With r2SCAN+D3(BJ), we obtain for Al3InO6 (C2/m) (remark: doubtful: it includes the strain energy of another functional's geometry) an energy of mixing from Al2O3 and In2O3 in the P63/mmc structure of 83.66 meV/atom.